Sc4PdNi2Cu (space group No. 166), under +1.5% shear between [0001] and [1-100] by LDA -> calculated VBM–CBM gap 0.0 eV
LiFe2IO6 (space group No. 146) by HSE -> calculated VBM–CBM gap 3.1 eV
Sr3PbSe4 (space group P4/mmm), -0.5% biaxial strain in the (001) plane by HSE -> calculated VBM–CBM gap 1.7 eV
RbMg2BO3Br2 (space group No. 155) by HSE -> calculated VBM–CBM gap 5.7 eV
Co3Rh (space group No. 221), same cell size and shape as Ir3Rh by PBEsol+DMFT -> calculated VBM–CBM gap 0.0 eV
CaRhPtO6 (space group No. 149) by SCAN+rVV10 -> calculated VBM–CBM gap 0.0 eV
TaNbC2 (space group No. 187) by PBEsol+DMFT -> calculated VBM–CBM gap 0.0 eV
Ba2ZnSeO6 (space group Fm-3m), +1.2% biaxial strain in the (001) plane by B1WC -> calculated VBM–CBM gap 1.2 eV
Ba3SeO6 (space group No. 148) by r2SCAN0 -> calculated VBM–CBM gap 5.7 eV
MgCd3S2Te2 (space group No. 6) by HISS+SOC -> calculated VBM–CBM gap 1.7 eV
Mg3ZnO4 (space group Pm-3m), -4.5% uniaxial strain along [111], other dimensions held by r2SCANh -> calculated VBM–CBM gap 4.2 eV
stannite Cu2HgSnSe4 by GAM -> calculated VBM–CBM gap 0.0 eV [measured: band gap 0.17 eV (tetragonal)]
T′-lanthanum cuprate by PBEsol+DMFT -> calculated VBM–CBM gap 0.0 eV
BaCa3Zn4Ge4 (space group No. 12), -1.6% strain applied along the [001] axis by HSE -> calculated VBM–CBM gap 0.0 eV
CaMg2Sb2 (space group No. 164), ε_biax = +1% in the (0001) plane by HSE06@PBE -> calculated VBM–CBM gap 1.2 eV
V2RhC (space group No. 160) by HISS -> calculated VBM–CBM gap 0.0 eV